First-principles data

Formula; Symmetry; Functional; Remark; Heat of formation [eV per atom]; experimental value
YAsO2S; #156; PBEsol; -; -1.88; -
Y2Sc2Ge2N; #139; BEEF-vdW; -; -1.17; -
Sc6Ga2N; #225; LDA; -; -0.91; -
Ga7PAs6; R3m; PBEsol; -; -0.32; -
RhNiCu; #99; PBEsol; -; 0.11; -
HgIn4Sb4S; #160; r2SCAN; -; -0.24; -
ordered Ga0.8Al0.2P0.4As0.6; #160; HSE06; doubtful: it includes the strain energy of another functional's geometry; -0.52; -
In2Ga3As3Bi2; #160; rMS-RPBEl; doubtful: the cell isn't fully relaxed; -0.10; -
CaMn2NP; #63; LDA; doubtful: it includes the strain energy of another functional's geometry; -1.01; -
CaZn2SSe2; #119; PET-OMAD-S (machine-learned potential); -; -1.00; -
V2O5; Cc; PBEsol; -; -2.32; V2O5 (Pmmn): formation enthalpy = -373 kcal/mol (298 K)
In2GaAl3Sb6; #21; BEEF-vdW; doubtful: it includes the strain energy of another functional's geometry; -0.12; -
BaAuIn2Si; #107; PBEsol; -; -0.50; -
FeSn4; I4/mmm; r2SCAN; -; 0.21; -
Be2Zn2STe3; Pm; OFR2; doubtful: it includes the strain energy of another functional's geometry; -0.55; -
CdAsP; C2; r2SCAN; -; -0.16; -